Computed values

r2SCAN+rVV10 gives polar orthorhombic (Pca21) Hf<sub>0.5</sub>Zr<sub>0.5</sub>O<sub>2</sub> with Y on 6.25% of the cation sites and compensating vacancies on 1.56% of the O sites ((001)-oriented film, ε = +1% (biaxial), one Hf<sub>15</sub>Zr<sub>15</sub>Y<sub>2</sub>O<sub>63</sub> special quasirandom structure, monodomain, x1 along the long cell axis, x3 along P referenced to fluorite) (remark: not checked against measurements) an elastic constant C44 of 85 GPa, an elastic constant C55 of 75 GPa and an elastic constant C66 of 109 GPa.
r2SCAN+rVV10 gives polar orthorhombic Hf<sub>0.5</sub>Zr<sub>0.5</sub>O<sub>2</sub> with C substituting for 12.5% of the cations (mechanically free, single Hf<sub>14</sub>Zr<sub>14</sub>C<sub>4</sub>O<sub>64</sub> SQS, monodomain, long axis as 1, polarization as 3, sign of P taken from the fluorite reference) (remark: not checked against measurements) an elastic constant C44 of 56 GPa, an elastic constant C55 of 65 GPa and an elastic constant C66 of 78 GPa.
r2SCAN predicts that lanthanum- and gadolinium-doped Pca2_1 HfO<sub>2</sub> with the two dopants on 3.12% and 3.12% of the cation sites respectively and 1.56% of the O sites vacant for charge compensation (mechanically free, single Hf<sub>30</sub>LaGdO<sub>63</sub> SQS, monodomain, long axis as 1, polarization as 3, sign of P taken from the fluorite reference) (remark: not checked against measurements) has an elastic constant C44 of 91 GPa, an elastic constant C55 of 83 GPa and an elastic constant C66 of 120 GPa.
HSE06 gives polar orthorhombic (Pca21) ZrO<sub>2</sub> with Be on 6.25% of the cation sites and compensating vacancies on 3.12% of the O sites (mechanically free, single Zr<sub>30</sub>Be<sub>2</sub>O<sub>62</sub> SQS, monodomain, long axis as 1, polarization as 3, sign of P taken from the fluorite reference) (remark: not checked against measurements) an elastic constant C44 of 75 GPa, an elastic constant C55 of 67 GPa and an elastic constant C66 of 100 GPa.
r2SCAN+rVV10 predicts that polar orthorhombic (Pca21) ZrO<sub>2</sub> with Ba on 3.12% of the cation sites and compensating vacancies on 1.56% of the O sites ((001)-oriented film, ε = 0% (biaxial), one Zr<sub>31</sub>BaO<sub>63</sub> special quasirandom structure, monodomain, x1 along the long cell axis, x3 along P referenced to fluorite) (remark: not checked against measurements) has an elastic constant C44 of 85 GPa, an elastic constant C55 of 83 GPa and an elastic constant C66 of 113 GPa.
PBEsol gives polar orthorhombic (Pca21) ZrO2 with Zn on 3.12% of the cation sites and Mo on 3.12% of the cation sites (stress-free, one quasi-random Zr30ZnMoO64 cell, single domain, axis 1 the long one and 3 along the polarization as counted from fluorite) (remark: not checked against measurements) an elastic constant C44 of 76 GPa, an elastic constant C55 of 76 GPa and an elastic constant C66 of 105 GPa.
r2SCAN+rVV10 gives polar orthorhombic ZrO<sub>2</sub> with Ce substituting for 6.25% of the cations ((111)-oriented film, ε = -1% (biaxial), one Zr<sub>30</sub>Ce<sub>2</sub>O<sub>64</sub> special quasirandom structure, monodomain, x1 along the long cell axis, x3 along P referenced to fluorite) (remark: not checked against measurements) an elastic constant C44 of 86 GPa, an elastic constant C55 of 89 GPa and an elastic constant C66 of 124 GPa.
LDA predicts that polar orthorhombic (Pca21) HfO<sub>2</sub> with Sc on 6.25% of the cation sites and compensating vacancies on 1.56% of the O sites ((001)-oriented film, ε = 0% (biaxial), one Hf<sub>30</sub>Sc<sub>2</sub>O<sub>63</sub> special quasirandom structure, monodomain, x1 along the long cell axis, x3 along P referenced to fluorite) (remark: not checked against measurements) has an elastic constant C44 of 89 GPa, an elastic constant C55 of 94 GPa and an elastic constant C66 of 131 GPa.
r2SCAN gives polar orthorhombic (Pca21) ZrO<sub>2</sub> with Pb on 9.38% of the cation sites and compensating vacancies on 4.69% of the O sites (mechanically free, single Zr<sub>29</sub>Pb<sub>3</sub>O<sub>61</sub> SQS, monodomain, long axis as 1, polarization as 3, sign of P taken from the fluorite reference) (remark: not checked against measurements) an elastic constant C44 of 71 GPa, an elastic constant C55 of 60 GPa and an elastic constant C66 of 81 GPa.
PBEsol gives the polar Pca2₁ phase of ZrO<sub>2</sub> with 6.25 cat.% Lu and 6.25 cat.% Nb (mechanically free, single Zr<sub>28</sub>Lu<sub>2</sub>Nb<sub>2</sub>O<sub>64</sub> SQS, monodomain, long axis as 1, polarization as 3, sign of P taken from the fluorite reference) (remark: not checked against measurements) an elastic constant C44 of 80 GPa, an elastic constant C55 of 82 GPa and an elastic constant C66 of 118 GPa.
PBEsol gives polar orthorhombic HfO<sub>2</sub> with Zr substituting for 25% of the cations (mechanically free, single Hf<sub>24</sub>Zr<sub>8</sub>O<sub>64</sub> SQS, monodomain, long axis as 1, polarization as 3, sign of P taken from the fluorite reference) (remark: not checked against measurements) an elastic constant C44 of 89 GPa, an elastic constant C55 of 91 GPa and an elastic constant C66 of 131 GPa.
r2SCAN+rVV10 gives aluminum- and scandium-doped Pca2_1 HfO<sub>2</sub> with the two dopants on 6.25% and 6.25% of the cation sites respectively and 3.12% of the O sites vacant for charge compensation (mechanically free, single Hf<sub>28</sub>Al<sub>2</sub>Sc<sub>2</sub>O<sub>62</sub> SQS, monodomain, long axis as 1, polarization as 3, sign of P taken from the fluorite reference) (remark: not checked against measurements) an elastic constant C44 of 54 GPa, an elastic constant C55 of 47 GPa and an elastic constant C66 of 72 GPa.
r2SCAN predicts that polar orthorhombic (Pca21) HfO<sub>2</sub> with La on 6.25% of the cation sites and compensating vacancies on 1.56% of the O sites ((111)-oriented film, ε = -1% (biaxial), one Hf<sub>30</sub>La<sub>2</sub>O<sub>63</sub> special quasirandom structure, monodomain, x1 along the long cell axis, x3 along P referenced to fluorite) (remark: not checked against measurements) has an elastic constant C44 of 92 GPa, an elastic constant C55 of 81 GPa and an elastic constant C66 of 118 GPa.
LDA predicts that polar orthorhombic Hf<sub>0.5</sub>Zr<sub>0.5</sub>O<sub>2</sub> (space group Pca2₁) ((001)-oriented film, ε = -1% (biaxial), one Hf<sub>16</sub>Zr<sub>16</sub>O<sub>64</sub> special quasirandom structure, monodomain, x1 along the long cell axis, x3 along P referenced to fluorite) (remark: not checked against measurements) has an elastic constant C44 of 93 GPa, an elastic constant C55 of 103 GPa and an elastic constant C66 of 147 GPa.
r2SCAN+rVV10 gives yttrium- and scandium-doped Pca2_1 Hf<sub>0.5</sub>Zr<sub>0.5</sub>O<sub>2</sub> with the two dopants on 3.12% and 3.12% of the cation sites respectively and 1.56% of the O sites vacant for charge compensation (mechanically free, single Hf<sub>15</sub>Zr<sub>15</sub>YScO<sub>63</sub> SQS, monodomain, long axis as 1, polarization as 3, sign of P taken from the fluorite reference) (remark: not checked against measurements) an elastic constant C44 of 86 GPa, an elastic constant C55 of 85 GPa and an elastic constant C66 of 121 GPa.
LDA predicts that polar orthorhombic (Pca21) ZrO<sub>2</sub> with Y on 12.5% of the cation sites and compensating vacancies on 3.12% of the O sites (mechanically free, single Zr<sub>28</sub>Y<sub>4</sub>O<sub>62</sub> SQS, monodomain, long axis as 1, polarization as 3, sign of P taken from the fluorite reference) (remark: not checked against measurements; a more distorted form of the stress-free polar phase is lower) has an elastic constant C44 of 67 GPa, an elastic constant C55 of 67 GPa and an elastic constant C66 of 100 GPa.
r2SCAN+rVV10 predicts that yttrium- and cerium-doped Pca2_1 ZrO<sub>2</sub> with the two dopants on 12.5% and 6.25% of the cation sites respectively and 3.12% of the O sites vacant for charge compensation (mechanically free, single Zr<sub>26</sub>Y<sub>4</sub>Ce<sub>2</sub>O<sub>62</sub> SQS, monodomain, long axis as 1, polarization as 3, sign of P taken from the fluorite reference) (remark: not checked against measurements; the polar phase is strongly distorted) has an elastic constant C44 of 62 GPa, an elastic constant C55 of 65 GPa and an elastic constant C66 of 81 GPa.
r2SCAN+rVV10 gives polar orthorhombic (Pca21) ZrO2 with Sc on 6.25% of the cation sites and V on 6.25% of the cation sites (stress-free, one quasi-random Zr28Sc2V2O64 cell, single domain, axis 1 the long one and 3 along the polarization as counted from fluorite) (remark: not checked against measurements) an elastic constant C44 of 73 GPa, an elastic constant C55 of 55 GPa and an elastic constant C66 of 90 GPa.
r2SCAN gives polar orthorhombic (Pca21) Hf<sub>0.5</sub>Zr<sub>0.5</sub>O<sub>2</sub> with Lu on 18.8% of the cation sites and compensating vacancies on 4.69% of the O sites (mechanically free, single Hf<sub>13</sub>Zr<sub>13</sub>Lu<sub>6</sub>O<sub>61</sub> SQS, monodomain, long axis as 1, polarization as 3, sign of P taken from the fluorite reference) (remark: not checked against measurements; the polar phase is strongly distorted) an elastic constant C44 of 70 GPa, an elastic constant C55 of 61 GPa and an elastic constant C66 of 85 GPa.
LDA predicts that polar orthorhombic ZrO<sub>2</sub> with Si substituting for 6.25% of the cations ((001)-oriented film, ε = -2% (biaxial), one Zr<sub>30</sub>Si<sub>2</sub>O<sub>64</sub> special quasirandom structure, monodomain, x1 along the long cell axis, x3 along P referenced to fluorite) (remark: not checked against measurements) has an elastic constant C44 of 78 GPa, an elastic constant C55 of 62 GPa and an elastic constant C66 of 116 GPa.
PBEsol predicts that polar orthorhombic (Pca21) HfO2 ((101) film at +3% biaxial strain, single domain, axis 1 the long one and 3 along the polarization as counted from fluorite) (remark: not checked against measurements) has an elastic constant C44 of 77 GPa, an elastic constant C55 of 42 GPa and an elastic constant C66 of 101 GPa.
PBEsol predicts that polar orthorhombic (Pca21) HfO<sub>2</sub> with Y on 6.25% of the cation sites and compensating vacancies on 1.56% of the O sites ((111)-oriented film, ε = 0% (biaxial), one Hf<sub>30</sub>Y<sub>2</sub>O<sub>63</sub> special quasirandom structure, monodomain, x1 along the long cell axis, x3 along P referenced to fluorite) (remark: not checked against measurements) has an elastic constant C44 of 85 GPa, an elastic constant C55 of 80 GPa and an elastic constant C66 of 118 GPa.
r2SCAN+rVV10 gives polar orthorhombic (Pca21) HfO<sub>2</sub> with Yb on 6.25% of the cation sites and compensating vacancies on 1.56% of the O sites (mechanically free, single Hf<sub>30</sub>Yb<sub>2</sub>O<sub>63</sub> SQS, monodomain, long axis as 1, polarization as 3, sign of P taken from the fluorite reference) (remark: not checked against measurements) an elastic constant C44 of 92 GPa, an elastic constant C55 of 88 GPa and an elastic constant C66 of 127 GPa.
PBEsol gives the polar Pca2₁ phase of Hf<sub>0.5</sub>Zr<sub>0.5</sub>O<sub>2</sub> with 6.25 cat.% Lu and 6.25 cat.% Ta (mechanically free, single Hf<sub>14</sub>Zr<sub>14</sub>Lu<sub>2</sub>Ta<sub>2</sub>O<sub>64</sub> SQS, monodomain, long axis as 1, polarization as 3, sign of P taken from the fluorite reference) (remark: not checked against measurements) an elastic constant C44 of 85 GPa, an elastic constant C55 of 87 GPa and an elastic constant C66 of 125 GPa.
LDA gives polar o-phase ZrO<sub>2</sub>:Ge (12.5% of cations) with the Ge atoms clustered on neighbouring sites (zero stress, Zr<sub>28</sub>Ge<sub>4</sub>O<sub>64</sub> supercell, single domain, axis 1 ∥ long axis, axis 3 ∥ P (fluorite reference)) (remark: not checked against measurements) an elastic constant C44 of 82 GPa, an elastic constant C55 of 54 GPa and an elastic constant C66 of 106 GPa.
PBEsol gives polar orthorhombic (Pca21) ZrO2 with Sc on 6.25% of the cation sites and compensating vacancies on 1.56% of the O sites (stress-free, one quasi-random Zr30Sc2O63 cell, single domain, axis 1 the long one and 3 along the polarization as counted from fluorite) (remark: not checked against measurements) an elastic constant C44 of 75 GPa, an elastic constant C55 of 77 GPa and an elastic constant C66 of 109 GPa.
r2SCAN gives polar orthorhombic Hf<sub>0.5</sub>Zr<sub>0.5</sub>O<sub>2</sub> with Ge substituting for 6.25% of the cations ((111)-oriented film, ε = +1% (biaxial), one Hf<sub>15</sub>Zr<sub>15</sub>Ge<sub>2</sub>O<sub>64</sub> special quasirandom structure, monodomain, x1 along the long cell axis, x3 along P referenced to fluorite) (remark: not checked against measurements) an elastic constant C44 of 81 GPa, an elastic constant C55 of 41 GPa and an elastic constant C66 of 92 GPa.
LDA predicts that polar orthorhombic (Pca21) Hf<sub>0.5</sub>Zr<sub>0.5</sub>O<sub>2</sub> with Lu on 6.25% of the cation sites and compensating vacancies on 1.56% of the O sites ((001)-oriented film, ε = 0% (biaxial), one Hf<sub>15</sub>Zr<sub>15</sub>Lu<sub>2</sub>O<sub>63</sub> special quasirandom structure, monodomain, x1 along the long cell axis, x3 along P referenced to fluorite) (remark: not checked against measurements) has an elastic constant C44 of 85 GPa, an elastic constant C55 of 87 GPa and an elastic constant C66 of 123 GPa.
PBEsol gives polar orthorhombic (Pca21) ZrO2 with Ti on 6.25% of the cation sites ((111) film at +2% biaxial strain, one quasi-random Zr30Ti2O64 cell, single domain, axis 1 the long one and 3 along the polarization as counted from fluorite) (remark: not checked against measurements) an elastic constant C44 of 72 GPa, an elastic constant C55 of 48 GPa and an elastic constant C66 of 92 GPa.
LDA predicts that polar orthorhombic (Pca21) ZrO<sub>2</sub> with Yb on 6.25% of the cation sites and compensating vacancies on 1.56% of the O sites (mechanically free, single Zr<sub>30</sub>Yb<sub>2</sub>O<sub>63</sub> SQS, monodomain, long axis as 1, polarization as 3, sign of P taken from the fluorite reference) (remark: not checked against measurements) has an elastic constant C44 of 80 GPa, an elastic constant C55 of 81 GPa and an elastic constant C66 of 116 GPa.
r2SCAN+rVV10 gives polar orthorhombic (Pca21) Hf0.5Zr0.5O2 with La on 6.25% of the cation sites, Ga on 6.25% of the cation sites and compensating vacancies on 3.12% of the O sites (stress-free, one quasi-random Hf14Zr14La2Ga2O62 cell, single domain, axis 1 the long one and 3 along the polarization as counted from fluorite) (remark: not checked against measurements) an elastic constant C44 of 81 GPa, an elastic constant C55 of 74 GPa and an elastic constant C66 of 102 GPa.
LDA predicts that the polar Pca2₁ phase of HfO<sub>2</sub> with 6.25 cat.% La and 6.25 cat.% Nb (mechanically free, single Hf<sub>28</sub>La<sub>2</sub>Nb<sub>2</sub>O<sub>64</sub> SQS, monodomain, long axis as 1, polarization as 3, sign of P taken from the fluorite reference) (remark: not checked against measurements) has an elastic constant C44 of 90 GPa, an elastic constant C55 of 92 GPa and an elastic constant C66 of 131 GPa.